Computed values

C on O's site next to N on O's site in α-quartz SiO2 [P3221] (in its lowest form at each charge) was studied in DD-r²SCAN (remark: depends on the cell's size; not checked against measurements), where its relaxation volume (charge 0) equals -16.4 Å³.